Compound; Symmetry; System; Theory; Result
Cu2NF; P-4m2; O substituting for F, 25% O; RPBE+D3; electronic density of states near the Fermi level (within about 0.4 eV) 0.366 states/eV per atom
iron silicide (FeSi2); Fm-3m; (111) face, 6.2 Å slab; MACE-MPA-0 (machine-learned potential); surface energy γ 1.11 J/m2
Pt-Cd-Al compound PtCdAl2; P-3m1; (10-10) face, 3.6 Å slab; DFT-PBEsol; calculated band gap 0.00 eV
hafnium cobalt iridium antimonide (Hf4CoIr3Sb4); P-43m; Te substitutional on Sb, 1 of 8 replaced; PET-OMAD-S (machine-learned potential); substitutional energy 0.72 eV